DFT results

Crystal & Functional & Band offset CBM(top layer) − CBM(bottom layer) [eV] \\
\hline
bilayer with WTeS on top of Mo$_{0.5}$W$_{0.5}$Te$_{2}$ & r²SCAN+rVV10 with HSE06 band edges & -0.665 \\